First-principles data

Task: estimate the r2SCAN+rVV10 result for GaCH3Te in #149.
Answer: ΔHf -0.28 eV/atom

Task: estimate the DFT (r2SCAN) result for TaRh6Tl5 intermetallic in #65.
Answer: shear modulus 30 GPa and Young's modulus 84 GPa

Task: estimate the DFT (r2SCAN) result for Y2O2S in Immm.
Answer: mean atomic volume 19.4 Å3/atom

Task: estimate the DFT (r2SCAN) result for MnNi2Pt3 intermetallic in #123 (remark: the magnetic order is undecided).
Answer: magnetization M 0.21 Bohr magnetons per atom

Q: What does r2SCAN+rVV10 give for GaAlTe2 in Cm?
A: The total (electronic + ionic) dielectric constant ε0 for screening of a point charge is 9.3.

Q: What does r2SCAN+rVV10 give for Cl2O3Si2 in #148?
A: The ΔHf is -2.48 eV/atom.

Q: What does DFT (PBEsol) give for Zr5CTe3 in Pnma?
A: The mean atomic volume is 21.9 Å3/atom.

Task: estimate the DFT (r2SCAN) result for an isolated Ga solute atom in yttrium iron silicide (Y2Fe3Si6) in #164.
Answer: enthalpy of dissolution per Ga atom 0.19 eV, solution enthalpy ΔH_sol of Ga at the solid solubility limit 0.57 eV, lattice volume change per dissolved gallium atom 7.1 Å3 and change in heat of solution ΔH_sol on going from the elemental reference to saturation 0.38 eV

Q: What does hybrid DFT (HSE06) give for Ge3In2MgO10 in #38?
A: The calculated band gap is 2.40 eV.

Task: estimate the r2SCAN+rVV10 result for a neutral S vacancy in InSbS4 in P2/m (S-rich).
Answer: E_form 0.64 eV

Q: What does r2SCAN+rVV10 give for Ag2Cd2CsH4I8N in #16?
A: The mean atomic volume is 31.5 Å3/atom.

Q: What does hybrid DFT (HSE06) give for SrZrW2N6 in C2/c?
A: The calculated smallest direct gap is 3.12 eV, the calculated band gap in the presence of spin-orbit coupling is 2.79 eV, the density is 7.15 g/cm3 and the E_hull (compound itself excluded from the hull) is -61 meV atom⁻¹.

Q: What does DFT (r2SCAN) give for O10ScSr2TlV2 in #2?
A: The magnetization M is 0.00 Bohr magnetons per atom.

Task: estimate the G0W0@r2SCAN (with r2SCAN's spin-orbit coupling added) result for tetragonal β-bismuth(III) oxide.
Answer: calculated Eg^dir (G0W0+SOC) 2.76 eV and calculated energy difference between the lowest direct and fundamental quasiparticle gaps (G₀W₀ including spin–orbit coupling) 0.00 eV

Q: What does HSE06+D3 give for mercury tungsten telluride (HgW2Te4) in #166?
A: The ΔHf is -0.09 eV/atom.

Task: estimate the DFT (r2SCAN) result for a (100)-oriented surface of rubidium copper silicide (RbCuSi2) in #227.
Answer: WF 2.91 eV